Relaxed structures from a DFT study of an adlayer of NH3 on Rh(100)

They can include metastable forms and reference structures, such as a clean host or a free molecule. Learned potentials proposed many of the starting structures, and made any amorphous part.

A slab (H30N10Rh80), relaxed in rev-vdW-DF2 with the first 48 atoms held:
120
Lattice="10.7803 0 0 0 10.7803 0 0 0 25" pbc="T T F"
Rh 0 0 6
Rh 2.695 0 6
Rh 5.39 0 6
Rh 8.085 0 6
Rh 0 2.695 6
Rh 2.695 2.695 6
Rh 5.39 2.695 6
Rh 8.085 2.695 6
Rh 0 5.39 6
Rh 2.695 5.39 6
Rh 5.39 5.39 6
Rh 8.085 5.39 6
Rh 0 8.085 6
Rh 2.695 8.085 6
Rh 5.39 8.085 6
Rh 8.085 8.085 6
Rh 1.347 1.347 7.906
Rh 4.043 1.347 7.906
Rh 6.738 1.347 7.906
Rh 9.433 1.347 7.906
Rh 1.347 4.043 7.906
Rh 4.043 4.043 7.906
Rh 6.738 4.043 7.906
Rh 9.433 4.043 7.906
Rh 1.347 6.738 7.906
Rh 4.043 6.738 7.906
Rh 6.738 6.738 7.906
Rh 9.433 6.738 7.906
Rh 1.347 9.433 7.906
Rh 4.043 9.433 7.906
Rh 6.738 9.433 7.906
Rh 9.433 9.433 7.906
Rh 0 0 9.811
Rh 2.695 0 9.811
Rh 5.39 0 9.811
Rh 8.085 0 9.811
Rh 0 2.695 9.811
Rh 2.695 2.695 9.811
Rh 5.39 2.695 9.811
Rh 8.085 2.695 9.811
Rh 0 5.39 9.811
Rh 2.695 5.39 9.811
Rh 5.39 5.39 9.811
Rh 8.085 5.39 9.811
Rh 0 8.085 9.811
Rh 2.695 8.085 9.811
Rh 5.39 8.085 9.811
Rh 8.085 8.085 9.811
Rh 4.044 1.338 11.731
Rh 6.749 1.337 11.744
Rh 1.331 1.355 11.733
Rh 9.435 1.354 11.739
Rh 4.059 4.038 11.732
Rh 6.733 4.028 11.744
Rh 9.419 4.045 11.74
Rh 1.346 4.05 11.726
Rh 1.368 6.736 11.746
Rh 6.735 6.732 11.73
Rh 9.425 6.717 11.735
Rh 4.044 6.753 11.745
Rh 1.346 9.42 11.749
Rh 6.742 9.441 11.731
Rh 9.445 9.428 11.726
Rh 4.031 9.437 11.757
Rh 2.696 2.703 13.494
Rh 8.086 2.691 13.524
Rh 0.004 5.387 13.516
Rh 5.382 5.395 13.52
Rh 8.095 8.088 13.494
Rh 0.002 10.778 13.524
Rh 5.385 10.767 13.535
Rh 2.715 0.013 13.64
Rh 2.669 5.392 13.638
Rh 2.676 8.067 13.611
Rh 5.399 8.071 13.637
Rh 10.764 8.113 13.633
Rh 8.056 0.003 13.652
Rh 0.015 2.67 13.655
Rh 5.378 2.724 13.656
Rh 8.114 5.414 13.675
H 2.447 1.588 15.645
H 2.878 3.919 15.721
H 6.973 7.888 15.662
H 9.497 0.082 15.822
N 2.37 0.561 15.782
H 5.332 1.238 15.805
N 5.521 2.256 15.794
N 10.601 3.054 15.806
H 10.545 4.085 15.833
N 2.948 4.951 15.785
H 6.625 5.089 15.764
N 7.658 5.106 15.801
H 9.569 7.323 15.831
N 10.532 7.676 15.76
N 5.968 8.116 15.782
N 2.892 8.341 15.772
H 3.647 9.035 15.822
N 8.481 10.674 15.799
H 1.386 0.334 15.987
H 7.975 4.154 16.015
H 3.916 5.194 16.038
H 0.39 6.906 16.001
H 6.494 2.408 16.083
H 9.712 2.658 16.133
H 5.888 9.072 16.149
H 8.317 9.72 16.14
H 2.051 8.736 16.204
H 3.169 7.493 16.275
H 7.982 0.566 16.394
H 0.584 2.732 16.411
H 4.885 2.744 16.435
H 5.544 7.441 16.43
H 10.653 8.469 16.404
H 2.987 0.261 16.547
H 2.279 5.303 16.482
H 7.972 5.755 16.541
N 8.399 6.921 18.295
H 8.23 7.933 18.311
H 9.371 6.788 18.594
H 7.809 6.52 19.031

A slab (H30N10Rh80), relaxed in rev-vdW-DF2 with the first 48 atoms held:
120
Lattice="10.7803 0 0 0 10.7803 0 0 0 25" pbc="T T F"
Rh 0 0 6
Rh 2.695 0 6
Rh 5.39 0 6
Rh 8.085 0 6
Rh 0 2.695 6
Rh 2.695 2.695 6
Rh 5.39 2.695 6
Rh 8.085 2.695 6
Rh 0 5.39 6
Rh 2.695 5.39 6
Rh 5.39 5.39 6
Rh 8.085 5.39 6
Rh 0 8.085 6
Rh 2.695 8.085 6
Rh 5.39 8.085 6
Rh 8.085 8.085 6
Rh 1.347 1.347 7.906
Rh 4.043 1.347 7.906
Rh 6.738 1.347 7.906
Rh 9.433 1.347 7.906
Rh 1.347 4.043 7.906
Rh 4.043 4.043 7.906
Rh 6.738 4.043 7.906
Rh 9.433 4.043 7.906
Rh 1.347 6.738 7.906
Rh 4.043 6.738 7.906
Rh 6.738 6.738 7.906
Rh 9.433 6.738 7.906
Rh 1.347 9.433 7.906
Rh 4.043 9.433 7.906
Rh 6.738 9.433 7.906
Rh 9.433 9.433 7.906
Rh 0 0 9.811
Rh 2.695 0 9.811
Rh 5.39 0 9.811
Rh 8.085 0 9.811
Rh 0 2.695 9.811
Rh 2.695 2.695 9.811
Rh 5.39 2.695 9.811
Rh 8.085 2.695 9.811
Rh 0 5.39 9.811
Rh 2.695 5.39 9.811
Rh 5.39 5.39 9.811
Rh 8.085 5.39 9.811
Rh 0 8.085 9.811
Rh 2.695 8.085 9.811
Rh 5.39 8.085 9.811
Rh 8.085 8.085 9.811
Rh 1.327 1.347 11.735
Rh 4.02 1.343 11.714
Rh 6.748 1.354 11.713
Rh 9.445 1.355 11.731
Rh 1.358 4.036 11.713
Rh 4.055 4.035 11.731
Rh 6.717 4.043 11.735
Rh 9.41 4.048 11.713
Rh 1.378 6.717 11.744
Rh 9.408 6.727 11.743
Rh 4.018 9.444 11.743
Rh 6.768 9.453 11.745
Rh 4.054 6.76 11.757
Rh 6.738 6.773 11.755
Rh 1.348 9.398 11.755
Rh 9.444 9.41 11.757
Rh 5.384 0.045 13.467
Rh 2.695 2.683 13.498
Rh 8.085 2.707 13.498
Rh 10.774 5.345 13.467
Rh 5.375 5.406 13.526
Rh 10.765 10.764 13.526
Rh 0.009 8.106 13.636
Rh 2.685 8.098 13.634
Rh 5.399 8.064 13.636
Rh 8.075 8.072 13.635
Rh 2.739 0.018 13.654
Rh 8.043 0.02 13.651
Rh 0.013 2.651 13.654
Rh 5.403 2.739 13.654
Rh 2.653 5.37 13.651
Rh 8.129 5.372 13.654
H 1.059 6.574 15.413
H 6.45 9.595 15.412
H 1.805 1.225 15.744
H 8.351 1.626 15.672
H 2.962 3.766 15.673
H 7.194 4.168 15.746
N 0.238 7.145 15.681
N 5.629 9.024 15.682
N 2.119 0.245 15.797
N 8.467 0.604 15.809
H 4.318 1.808 15.846
N 5.251 2.234 15.8
N 10.642 3.156 15.8
H 9.709 3.585 15.845
N 3.078 4.788 15.809
N 7.51 5.147 15.796
H 10.251 6.479 15.833
H 4.001 7.401 15.762
N 3.074 7.844 15.844
N 8.466 8.329 15.845
H 9.393 8.772 15.76
H 4.862 9.691 15.836
H 9.478 0.406 15.881
H 4.089 4.986 15.88
H 6.671 5.745 15.875
H 1.28 10.429 15.876
H 5.944 1.503 15.991
H 0.556 3.885 15.991
H 8.565 7.43 16.323
H 3.172 8.745 16.32
H 2.488 7.251 16.437
H 7.881 8.925 16.437
H 10.713 2.41 16.502
H 5.326 2.98 16.502
H 0.412 7.7 16.533
H 5.804 8.469 16.533
H 2.731 0.127 16.618
H 8.122 5.266 16.617
H 7.98 0.307 16.667
H 2.592 5.087 16.667
